At the LAK ΔSCF on r2SCAN geometries level, a Ga atom (neighbours O at 1.82, 1.84, 1.89 and 2.02 Å; nearest metal Ga at 2.77 Å; 2.45 Å from the defect) at an O vacancy (charge +2; the missing O was bonded to 3 Ga; nearest metals Ga at 2.4 Å, Ga at 2.4 Å, Ga at 3.0 Å, Ga at 3.2 Å and Ga at 3.5 Å) in a-Ga₂O₃ (remark: not checked against measurements; a learned potential made the glass; includes a lasting rearrangement of the glass; without the cell's charged background, about 0.2 eV higher per unit of positive charge) shows a Ga 2p XPS binding energy shift vs. the mean over Ga atoms in the defect-free film of 0.74 eV.
At the r2SCAN ΔSCF level, a Ga atom (neighbours O at 1.83, 1.84 and 1.90 Å; H at 1.64 Å; nearest metal Zn at 2.84 Å; 1.64 Å from the defect) at an O vacancy holding two H (charge +2; as one H on metal and a hydroxyl; the missing O was bonded to 2 Ga and 1 Zn; nearest metals Ga at 1.8 Å, Ga at 1.9 Å, Zn at 2.1 Å, Ga at 2.5 Å and Ga at 3.7 Å) in amorphous In-Ga-Zn oxide (In:Ga:Zn = 2:1:1) (remark: not checked against measurements; a learned potential made the glass; without the cell's charged background, about 0.2 eV higher per unit of positive charge) shows a Ga 2p XPS binding energy shift vs. the mean over Ga atoms in the defect-free film of 0.35 eV.
At the r2SCAN ΔSCF level, a Ga atom (neighbours O at 1.82, 1.83 and 1.89 Å; H at 1.63 Å; nearest metal Ga at 3.11 Å; 1.63 Å from the defect) at an O vacancy holding one H (charge +1; as H on metal; the missing O was bonded to 1 Ga and 3 Zn; nearest metals Ga at 1.8 Å, Zn at 1.9 Å, Zn at 2.9 Å, Zn at 3.1 Å and Ga at 3.3 Å) in a-InGaZnO₄ model prepared by cooling at 3 K/ps (remark: not checked against measurements; a learned potential made the glass; includes a lasting rearrangement of the glass; without the cell's charged background, about 0.2 eV higher per unit of positive charge) shows a Ga 2p XPS binding energy shift vs. the mean over Ga atoms in the defect-free film of -0.05 eV.
At the r2SCAN ΔSCF level, a random atom in non-crystalline In–Ga–Zn oxide with [In]:[Ga]:[Zn] = 2:2:1 (defect-free) (remark: not checked against measurements; a learned potential made the glass) shows an average Ga 2p chemical shift from the mean gallium binding energy in the defect-free film (16 sites) of -0.10 eV, a Ga 2p chemical shift with respect to the average Ga 2p binding energy in the defect-free film, lowest of 16 sites of -0.48 eV, a Ga 2p core-level binding energy shift relative to the Ga average in the defect-free film (maximum over 16 sites) of 0.27 eV, a 1-standard-deviation spread of the Ga 2p XPS chemical shift over 16 sites of 0.18 eV, a Ga 2p core-level shift (CLS) averaged over the 9 sites with 4 O as bonded neighbours and referenced to the mean Ga binding energy in the defect-free film of -0.06 eV and a Ga 2p core-level shift (CLS) averaged over the 7 sites with 5 O as bonded neighbours and referenced to the mean Ga binding energy in the defect-free film of -0.15 eV.